DFT results

Task: estimate the DFT (r2SCAN) result for the 119Sn Mössbauer spectrum of orthorhombic La4Al3Sn (#25).
Answer: Sn isomer shift relative to CaSnO3 or SnO2 1.82 mm/s, quadrupolar splitting for Sn 0.63 mm/s, zz component of the Sn electric-field-gradient tensor in its principal axis system -7.31 ×10²¹ V/m² and EFG asymmetry parameter η at the Sn site 0.54

Task: estimate the DFT (r2SCAN) result for the 119Sn Mössbauer spectrum of orthorhombic Ba8InSn2 (#71).
Answer: Sn isomer shift relative to CaSnO3 or SnO2 1.95 mm/s